GGA-PBEsol run on GeSi7C7Sn (space group Cm, no. 8), neutral silicon-site vacancy (site 4 of 7), relative to the pure elements, supercell of 48 atoms finished: defect formation energy = 1.51 eV
r²SCAN run on TaWC2 (space group P-6m2, no. 187), (11-20) surface plane, 5.9 Å thick layer finished: density of states within about 0.2 eV of the Fermi level = 0.604 states/eV per atom
PET-OMat-S (machine-learned potential) run on Pd8Si2P (space group C2/m, no. 12), (110) surface plane, 11.6 Å thick layer finished: surface energy = 1.37 J/m²
GGA-PBEsol run on Fe5NiIr5Ga (space group P1) (remark: not the ground state) finished: volume = 12.5 Å³ per atom